First-principles data

According to r2SCAN+rVV10, NbCl5 adsorbed on α-cristobalite SiO2(101) with 2.4 –OSi(CH3)3 and 2.4 –OH per nm² (associative (non-dissociative) adsorption at 0.61 nm⁻²) (remark: distant slab atoms move, so it may depend on the cell's size; one of several forms of this termination) has a distortion energy of the surface on adsorption of 0.67 eV, an adsorbate distortion energy of 0.33 eV, an interaction energy between the distorted adsorbate and distorted surface of -1.84 eV, a non-local dispersion part of the adsorption energy of -0.77 eV, a ΔE_ZPE on adsorption of 0.03 eV and a top harmonic vibrational wavenumber of the adsorbate of 413 cm-1.
At the RPBE//rev-vdW-DF2 level, CH3O coadsorbed with EtCp on Ru(0001) (EtCp preadsorbed at 1.9 nm⁻²) (slab area 1.59 × 10⁻¹⁴ cm² per cell) (remark: the same calculation in rev-vdW-DF2 missed its lab check on clean surfaces; the clean surface's cell may differ in width) shows a change in adsorption energy relative to the clean surface (positive = weaker binding) of 0.30 eV.
At the rev-vdW-DF2 on r2SCAN+rVV10 geometries level, the reaction Si-N + H2 → Si-H + H-N of one molecule with one Si-N bond in Si2N2O with an amorphous structure (one bond chosen for a low-lying TS, d(Si–N) = 1.77 Å, ∠Si–N–Si = 120° and 132° from this bond, 4 N on the attacked Si, 3 Si on the leaving N) (remark: the same calculation in r2SCAN+rVV10 missed its lab check on reaction energies; a learned potential made the glass) shows an energy change on reaction, starting from the free gas and the gas-free glass (negative when favoured) of 0.52 eV.
At the r2SCAN on HSE06 geometries level, the carbon interstitial in β-silicon nitride (charge +3, spin 1/2, about Cs symmetry, nucleus: Si with 4 N at 1.72 to 1.75 Å, 4.32 Å from the atom with the most spin) shows a net spin within the atom's Voronoi cell of 0.006 electrons.